DFT results

| compound | symmetry | method | remark | surface energy [J/m²] |
|---|---|---|---|---|
| GeSr4Te2(211) slab | I-42d | r2SCAN+rVV10 | may be polar | 0.68 |